DFT results

When an O atom (bonded to 3 Hf at 1.99 to 2.19 Å; 2.2 Å from the defect's centre; 3.6 Å into the amorphous HfO2 from the electrode's outer plane) at interstitial F (1.7 Å into the amorphous HfO2 from the electrode's outer plane) in a stack of a-HfO2 between two TiN(001) contacts is calculated with r²SCAN ΔSCF (remark: atoms' shifts narrowly missed their lab check; one small model of the interface; the stack has a lower, rebuilt form; includes a wider rearrangement of the stack; atoms move off their sites; the oxide's binding energies are probably too high), the core-level O 1s binding energy (from the Fermi level, calibrated to one measured line) is 530.95 eV.

We ran HSE06 on a substitutional Zn impurity at the Al site complexed with a substitutional Ca impurity at the Al site in sapphire (aluminium oxide) (charge -1, spin 1/2, about C1 symmetry, nucleus: Al with 6 O at 1.85 to 1.96 Å, 1.91 Å from the atom with the most spin) (remark: the isotropic part lacks core polarization) and found that its isotropic ²⁷Al hyperfine coupling a is -10.3 MHz and its axial ²⁷Al hyperfine coupling b (A∥ = a + 2b) is 2.02 MHz.

We ran DD-PBE0 on HSE06 geometries on C on Si's site next to interstitial Na in alpha-quartz SiO2 in P3221 (charge 0, spin 1/2, about C1 symmetry, nucleus: Si with 4 O at 1.60 to 1.65 Å, 2.65 Å from the atom with the most spin) and found that its net spin on the atom (in its Voronoi cell) is 0.003 electrons.

When CH3OH(ad) → CH2OH(ad) + H(ad) on EtCp/Rh(211) (EtCp precoverage 1.7 × 10¹⁴ cm⁻²) (supercell area of 1.78 nm²) is calculated with harmonic transition-state theory on optB88-vdW//rev-vdW-DF2 (remark: the same calculation in rev-vdW-DF2 missed its lab check on clean surfaces' barriers; any barrier to entering the layer is left out), the log10 of the reaction probability per collision from the gas (300 °C, if the layer doesn't block it) is -2.0.

When the reaction AlH3(N(CH3)3)* → AlH3* + N(CH3)3* on Al/Ni-terminated NiAl(110) precovered with 3.0 (EtCp) per nm² (supercell area of 1.64 nm²) is calculated with rev-vdW-DF2 (remark: this method missed its lab check on clean surfaces' barriers; the layer rearranges into a higher form than its reference, and a lower one may exist; only an estimate, as no saddle converged; the clean surface's cell may differ in width; the clean surface's value is doubtful), the energy of the transition state less that on the clean surface, both relative to the gas is 0.64 eV.

We ran RPBE on rescaled r²SCAN geometries on one boron atom introduced into the amorphous Ti35Al15N50 structure (no ZPVE, mean of per-cell values) (remark: not checked against measurements; the glass itself settled at a site, which makes this unsure; the glass itself settled at a saddle, which makes this unsure; a most stable site has a host atom moved to another place, and a lower one may have been missed; a site's energy may be too low, if the glass itself settled; a cell of the glass isn't fully settled; the settled glass's own saddles weren't calculated, which makes the barrier unsure; for H in metallic glasses such barriers are mostly above the measured ones; a learned potential made the glass) and found that its activation energy of diffusion is 2.83 eV.

We ran HSE06 ΔSCF on an added O atom (bonded to 2 Si at 1.61 to 1.63 Å with an angle of 123°; 0.5 Å into the amorphous Si3N4 from the interface) at interstitial O (charge 0; 0.5 Å into the amorphous Si3N4 from the interface) in a stack of SiO2/Si3N4 (remark: atoms' shifts narrowly missed their lab check; one small model of the interface; includes this model's interface dipole) and found that its core-level O 1s binding-energy shift (relative to the mean line inside the amorphous SiO2 without the defect) is -0.72 eV.

We ran HSE06 on substitutional Sn complexed with substitutional Au in silicon (overall spin moment 1 μB when the defect charge is 0, 0 μB when it is -1) and found that its transition level above valence band (0/-1) is 0.76 eV and its transition level below conduction band (0/-1) is 0.38 eV.

We ran r²SCAN+rVV10//rev-vdW-DF2 on the reaction Al(acac)I2* → Al(acac)I* + I* on Al/Cu-terminated η2-CuAl(001) (axes b < c < a) (acac: acetylacetonate) (remark: the same calculation in rev-vdW-DF2 missed its lab check) and found that its activation barrier from the adsorbed reactant is 0.10 eV and its energy of the transition state relative to the gas-phase reactant is -2.42 eV.

When the aqueous equilibrium [MoO3(OH)]⁻ + C7H6O3 ⇌ [MoO2(C7H4O3)(OH)(H2O)]⁻ (ligand, in any protonation state: salicylate) is calculated with r²SCAN-D4/SMD//B3LYP-D4 with no outer waters (remark: not checked against measurements, and ωB97M-V/SMD's mean absolute error on binding constants is 9.3 log units), the log10 of the equilibrium constant at 25 °C is -1.7.

We ran r2SCAN on diffusion of the interstitial H along the coincidence interface of tetragonal WSi2(110) with Ta-terminated WC-type TaN(0001) (commensurate 4:9 interface supercell, rotated 0.2°, TaN strained 3.1%/2.3%) (remark: this method missed its lab check; an idealized interface) and found that its segregation energy from the same defect in bulk WSi2 (negative if bound) is -1.43 eV.

When the reaction O(surface) + 1/2 S2(g) → S(surface) + 1/2 O2(g) on initially bare rutile SnO2(110), after replacing 0.8 O per nm² by S (1.29 nm² cell) is calculated with RPBE//r²SCAN+rVV10 (remark: not checked against measurements; sensitive to the slab's thickness), the mean reaction energy (from zero up to this coverage) is 1.06 eV.